RPBE run on Cu at the symmetric (11-24)[1-100] tilt GB in Ru (hcp), 1.55 solute atoms/nm² (remark: the same calculation in r2SCAN missed its lab check) finished: strongest-binding-site segregation energy, relative to the most stable site in bulk Ru (negative if bound) = -0.60 eV